When a (100) slab of Cs1 I2 Li1 [P4/nmm, No. 129] (11.0 Å thick layer) is calculated with hybrid DFT (HSE06), the ionization potential (IP) is 6.5 eV.
We ran DFT (LDA) on a (010) slab of Al2 As5 Ga1 In2 [Imm2, No. 44] (8.3 Å thick layer) and found that its ionization potential (IP) is 5.2 eV.
When a (11-20)-cut slab of Cu1 K1 Te1 (approximately 11 Å thick, indexed in the unit cell of the ordered structure) is calculated with DFT (PBEsol), the ionization potential (IP) is 3.9 eV.
When a (001) slab of Ag2 Ba1 Ge1 S4 [I222, No. 23] (8.0 Å thick layer) is calculated with DFT (LDA), the ionization potential (IP) is 5.7 eV.
We ran HSE06@PBE on a (11-20) slab of rhombohedral KO3I (6.2 Å thick layer) and found that its ionization potential (IP) is 7.1 eV.
We ran DFT (r2SCAN) on a (010) slab of Mg3 Se2 Te1 [Cc, No. 9] (6.5 Å thick layer) and found that its ionization potential (IP) is 6.0 eV.
We ran r2SCAN+D4 on the (100) surface of AgGa2AsSe2 [I-4m2] (8.0 Å film) and found that its ionization potential (IP) is 4.5 eV.
We ran MS1 on a (001) slab of Ge1 Si4 [I4_1/amd, No. 141] (film thickness: 13.7 Å, termination: H) and found that its ionization potential (IP) is 5.1 eV.